Compound & Symmetry & Theory & Result \\
\hline
BaSb & Pbca & r²SCAN+rVV10 & volume 41.6 Å³ per atom \\
Ca$_2$GaGeP & P2$_1$/m & r²SCAN + SOC & valence spin splitting 0.00 meV; valence spin splitting coefficient α 0.00 eV Å; conduction spin splitting 0.00 meV; conduction spin splitting coefficient α 0.00 eV Å \\
C11H18EuI2N4O3 & P-1 & r²SCAN+rVV10 & mean Bader charge (N) -1.33 e; mean Bader charge (H) 0.15 e; mean Bader charge (Eu) 1.82 e; mean Bader charge (C) 0.52 e; mean Bader charge (O) -1.19 e; mean Bader charge (I) -0.70 e \\
CuNiO$_2$ & C2/m & r²SCAN+U & electron mass (along b) 1.3 m_e; electron mass (at 28° from the normal to the ab plane) 6.3 m_e; electron mass (at 28° from a) 8.4 m_e \\